Computed values

According to PBEsol on HSE06 geometries, molybdenum at an interstitial site in baddeleyite-type hafnium oxide (charge -1, spin 1/2, about C1 symmetry, nucleus: Mo with 5 O at 2.12 to 2.36 Å and 3 Hf at 2.53 to 2.82 Å, part of the defect and with the most spin) (remark: not checked against measurements) has an eQV_zz/h for ⁹⁵Mo of 4.81 MHz.
At the PBE0-D3(BJ) level, the gas-phase reaction RuCpI(CO)2 → RuCpI(CO) + CO (remark: this method missed its lab check) shows a reaction enthalpy for bond cleavage at 298 K of 184.6 kJ mol⁻¹ and a reaction entropy at 298 K and 1 bar of 161 J/(mol K).
According to r2SCAN+rVV10, ilmenite-type LaLuO3 (stress-free, space group R-3) (remark: not checked against measurements; the ilmenite-type cell's phonons weren't tested) has an average length of the bonds to lanthanum of 2.424 Å, an effective coordination number (ECN) of lanthanum of 5.7, an average length of the bonds to lutetium of 2.217 Å and an effective coordination number (ECN) of lutetium of 5.9.
According to r2SCAN, interstitial H near the interface of Al2O3 on Al0.25Ga0.75N(0001) (3.8 Å into the amorphous Al2O3 from interface 1, the Ga face, (0001), of Al0.25Ga0.75N against Al2O3, bonded to 1 O at charge +1, bonded to 2 Al at charge -1, Fermi level at the VBM of Al0.25Ga0.75N, against H2 molecules) (remark: one site in one model; its depth differs with its charge; not checked against measurements) has an E_f (q = +1) of -1.66 eV.